We ran r2SCAN on the argon interstitial in Co1 Si2 [Fm-3m, cubic] (ground-state site, kick-out geometry with Ar on the Co site, Ar neighbors: 8 Si and 1 Co, matrix Co shifted off-lattice) and found that its Bader charge of Ar is -0.22 e and its Bader volume of Ar is 16.6 Å³.